First-principles data

- NaAuF6 (sodium gold fluoride) (space group R-3): BEEF-vdW (remark: doubtful) average electron effective mass 2.19 m0
- Mn2Ni3Cu (space group P4/mmm): DFT (LDA) magnetic moment 0.00 Bohr magnetons per atom
- Ni-Pd compound Ni3Pd (space group Fmmm): PBEsol+SOC near-Fermi-level density of states (DOS, window half-width ≈ 0.4 eV) 1.529 states/eV per atom, highest spin magnetic moment among all atomic sites 0.698 μ_B, largest orbital moment magnitude on any atom 0.057 μ_B
- KRhTe2 (potassium rhodium telluride) (space group P-3m1): PET-OMat-S (machine-learned potential) lowest zone-center optical phonon frequency (negative if imaginary) 83.17 cm^-1